At the r²SCAN level, FeBi3Sr2O12 (space group P-31m, #162) (element: O, face: (0 0 1)) shows an O vacancy formation energy E_vac at the surface of 0.69 eV. At the r2SCAN+U level, KMn2(PO4)3 (space group R-3c) (element: O) shows an O vacancy formation energy E_vac at the surface of -0.31 eV. At the r2SCAN+U level, dinickel trioxide (Ni2O3) (space group R-3, #148) (element: O) shows an O vacancy formation energy E_vac at the surface of 1.27 eV. According to r2SCAN+U, W3MnO12 (space group P-1, #2) (element: O, face: (0 0 1)) has an O vacancy formation energy E_vac at the surface of -1.13 eV. According to r2SCAN+U, VCoO4 (space group Cmcm, #63) (element: O) has an O vacancy formation energy E_vac at the surface of 0.30 eV. According to r2SCAN+U, VHgO3 (space group Pnma, #62) (element: O) has an O vacancy formation energy E_vac at the surface of 2.39 eV. At the r2SCAN+U level, V4In3NiO16 (space group P-1, #2) (element: O, face: (-1 1 2)) shows an O vacancy formation energy E_vac at the surface of -0.05 eV. At the r2SCAN+U level, MgWO4 (space group Cmmm) (element: O) shows an O vacancy formation energy E_vac at the surface of 4.35 eV. According to r2SCAN+U, Fe4As2O9 (space group P321, #150) (element: O) has an O vacancy formation energy E_vac at the surface of 3.66 eV. According to r²SCAN, HfNiLi4O6 (space group C2, #5) (element: O) has an O vacancy formation energy E_vac at the surface of 0.70 eV. According to r²SCAN, B-niobia (space group C2/c, #15) (element: O) has an O vacancy formation energy E_vac at the surface of 4.32 eV. According to r2SCAN+U, Mo4Ag12O17 (space group R-3m, #166) has an O vacancy formation energy E_vac at the surface of -0.03 eV. According to r2SCAN+U, NiMg2O3 (space group C2/m, #12) has an O vacancy formation energy E_vac at the surface of 5.84 eV. According to r²SCAN, Nb10Ta2AlSc10CoO48 (space group P1, #1) (element: O) has an O vacancy formation energy E_vac at the surface of 1.37 eV. At the r2SCAN+U level, double perovskite MoLa2LiO6 (element: O) shows an O vacancy formation energy E_vac at the surface of 4.25 eV. According to r2SCAN+U, Fe2LuO5 (space group P21/c, #14) (element: O) has an O vacancy formation energy E_vac at the surface of 0.61 eV. At the r2SCAN+U level, VInO3 (space group Pnma, #62) (element: O) shows an O vacancy formation energy E_vac at the surface of 3.13 eV. According to r2SCAN+U, Tl2WO6 (space group P321) (element: O) has an O vacancy formation energy E_vac at the surface of 0.03 eV. At the r2SCAN+U level, V3CeCa3NaO13 (space group P1, #1) shows an O vacancy formation energy E_vac at the surface of 2.60 eV.